6-atom In cluster on α-cristobalite SiO<sub>2</sub>(101) at 4.9 F nm⁻², energetically best mounded or standing shape by r2SCAN+rVV10 => shortest In-In distance within the cluster 2.86 Å, shortest distance to a surface F atom 3.45 Å, net Bader charge on the cluster 0.15 e, net Hirshfeld spin moment on the cluster 0.2 μB, adhesion energy against the free cluster frozen in this shape (positive if bound) 0.48 eV
LaNi5P3 (Cmcm), r2SCAN structure, axes a < c < b by hybrid DFT (HSE06) => ballistic conductance per area (across the (001) plane) 0.359 ×10¹⁵ S/m², ballistic conductance per area (across the (100) plane) 0.459 ×10¹⁵ S/m², ballistic conductance per area (across the (010) plane) 0.378 ×10¹⁵ S/m², ballistic conductance per area (across the (110) plane) 0.456 ×10¹⁵ S/m², ballistic conductance per area (across the (101) plane) 0.461 ×10¹⁵ S/m², ballistic conductance per area (across the (011) plane) 0.393 ×10¹⁵ S/m²
gas-phase formation of ZnH(CH<sub>3</sub>) and AlH<sub>2</sub>(CH<sub>3</sub>) from Zn(CH<sub>3</sub>)<sub>2</sub> and AlH<sub>3</sub> via ligand exchange by ωB97X-D3(BJ) => reaction entropy at 298 K and 1 bar 13.4 J/(mol K), zero-point contribution to the reaction enthalpy 1.2 kJ/mol
L10 PtZn (P4/mmm), averaged over orientations, single crystal with fully diffuse surfaces by r2SCAN + spin-orbit coupling + a Boltzmann size-effect model (remark: not checked against measurements; its bulk resistivity comes from a calculation that missed its lab check) => thin-film resistivity at 295 K (5 nm thick) 13.4 μΩ cm, thin-film resistivity at 295 K (10 nm thick) 8.95 μΩ cm, thin-film resistivity at 295 K (20 nm thick) 6.44 μΩ cm, thin-film resistivity at 295 K (50 nm thick) 4.75 μΩ cm
alpha-Al2O3 (R-3c), interstitial Au, net spin 0 μB at charge +5 and 1 μB at charge +4 by DFT (r2SCAN) (remark: the same atoms are lower as another defect; one charge is never the lowest (negative U); an unsure charge correction; one charge would lose its carrier to a band; the carrier changes its orbital on the way; such barriers missed their lab check, and real ones can be far lower) => classical capture barrier from the configuration-coordinate curves (hole capture at charge +4) 0.62 eV
H<sub>2</sub>S molecule adsorbed on the bare (001) facet of W<sub>2</sub>N in the tetragonal β-Mo<sub>2</sub>N structure, 0.68 intact molecules per nm² by rev-vdW-DF2 (remark: the clean slab may have lower forms; the surface is metastable, as it has a lower form; at best metastable, as a reacted form is lower in r2SCAN+rVV10; a bond of the surface opens) => shortest bond from adsorbate S to surface W 2.54 Å
surface reaction Rh(CH<sub>2</sub>CHCH<sub>2</sub>)<sub>2</sub>_ads → Rh(CH<sub>2</sub>CHCH<sub>2</sub>)_ads + CH<sub>2</sub>CHCH<sub>2</sub>_ads over Rh(111) by r2SCAN+rVV10//rev-vdW-DF2 (remark: this method puts whole depositions too far uphill; the slab's lower magnetic state isn't used) => reaction energy (each species adsorbed separately) -0.17 eV
isolated Pt adatom on clean β-Mo<sub>2</sub>N(001) by transition-state theory on RPBE with rev-vdW-DF2's prefactor (remark: the same calculation in r2SCAN+rVV10 missed its lab check on barriers) => rate per path of hopping in the second easiest direction (25 °C) 3e-15 s⁻¹, rate per path of hopping in the second easiest direction (100 °C) 8.5e-10 s⁻¹, rate per path of hopping in the second easiest direction (250 °C) 0.0014 s⁻¹, rate per path of hopping in the second easiest direction (400 °C) 3.8 s⁻¹